DFT results

DFT (r²SCAN+U) predicts that CaCuPt2O6 (space group Cmmm) (start: r²SCAN+U) has a band gap of the r2SCAN+U run from which G0W0 starts of 0.66 eV.
DFT (r²SCAN+U) predicts that rhombohedral cuprous ferrite (start: r²SCAN+U) has a band gap of the r2SCAN+U run from which G0W0 starts of 1.07 eV.